Calculated properties

compound & system & method & remark & Al 2p3/2 CLS relative to the substrate component [eV] \\
\hline
a-Al2O3 with OH coverage of 7.2 nm⁻² & surface Al atom (bonded to 4 O, and to Cl of the adsorbate; 1.5 Å below the adsorbate-free surface's top heavy atom) beside reacted SiHCl3 (split into Cl2H2OSi (with OH from the slab, with no bond to the surface) and Cl (on Al)), adsorbed at a surface density of 0.90 × 10¹⁴ per cm² & HSE06 ΔSCF on r²SCAN+rVV10 geometries & its lab check passed, but had no case like this; one small patch, and a learned potential made the glass; the surface is metastable, as it has a lower form; other products may be lower & 0.10 \\